ordered TiGe1.5Si0.5 (space group C2221), dilute Al impurity
functional: r²SCAN
enthalpy of dissolution per Al atom: -0.21 eV
dissolution energy of aluminum at saturation: -0.02 eV
relaxation volume of the Al solute: 3.5 Å3